First-principles data

According to r2SCAN meta-GGA, monoclinic RaCmF5 (C2/c, No. 15) has a net moment of 0.00 μB per formula unit.

At the r2SCAN+rVV10 level, trigonal CsCm2Br6 (P-31m, No. 162) shows a net moment of 0.00 μB per formula unit.

At the r2SCAN meta-GGA level, monoclinic NaCm2F9 (Cc, No. 9) shows a net moment of 12 μB per formula unit and a magnetisation of 0.86 T.

At the r2SCAN+U level, cubic Cu3Fe4CmO12 (Im-3, No. 204) shows a net moment of 0.00 μB per formula unit.

According to r2SCAN meta-GGA, cubic Ra2CmOsO6 (Fm-3m, No. 225) has a net moment of 4 μB per formula unit and a magnetisation of 0.30 T.

At the r2SCAN meta-GGA level, Ac3CmZr4O14 (R-3m) shows a net moment of 7 μB per formula unit and a magnetisation of 0.25 T.

According to r2SCAN+rVV10, orthorhombic FrMnCmSe3 (Cmcm, No. 63) has a net moment of 0.00 μB per formula unit.

According to r2SCAN+rVV10, cubic Rb2NaCmBr6 (Fm-3m, No. 225) has a net moment of 7 μB per formula unit and a magnetisation of 0.23 T.

According to r2SCAN meta-GGA, rhombohedral CmBN2 (R-3c, No. 167) has a net moment of 0.00 μB per formula unit.

According to r2SCAN+rVV10, rhombohedral CsCmS2 (R-3m, No. 166) has a net moment of 0.00 μB per formula unit.

At the r2SCAN meta-GGA level, monoclinic Ce5CmN6 (C2/m, No. 12) shows a net moment of 3.71 μB per formula unit, a magnetisation of 0.22 T and a spin polarisation at Fermi level of -70 %.

According to r2SCAN+U, cubic NaBaFeCmO6 (F-43m, No. 216) has a net moment of 9 μB per formula unit, a magnetisation of 0.78 T and a spin polarisation at Fermi level of 100 %.

At the r2SCAN meta-GGA level, KCmS4 (P4/nbm) shows a net moment of 0.00 μB per formula unit.

At the r2SCAN+rVV10 level, tetragonal KCmTe4 (P4/nbm, No. 125) shows a net moment of 0.00 μB per formula unit.

At the r2SCAN+rVV10 level, Cs6CmS4 (P63mc) shows a net moment of 0.00 μB per formula unit.

At the r2SCAN+rVV10 level, orthorhombic FrCuCmS3 (Cmcm, No. 63) shows a net moment of 6 μB per formula unit, a magnetisation of 0.43 T and a spin polarisation at Fermi level of 100 %.